DFT results

reaction Ni(CH2CHCH2)(Cp)* → Ni(cyclo[CCHCHCHCH])(CH2CHCH2)* + H* on Al/Ni-terminated NiAl(110) precovered with 3.0 (Cp) per nm², simulation cell of 1.64 nm² in the surface plane / RPBE//rev-vdW-DF2 / apparent activation barrier, referenced to the gas-phase reactant: 2.94 eV
adsorbed CH3CHCH2 → adsorbed CH2CHCH2 + adsorbed H on θ-CuAl2(101) with Al/Cu termination / RPBE//rev-vdW-DF2 / apparent activation barrier, referenced to the gas-phase reactant: 0.93 eV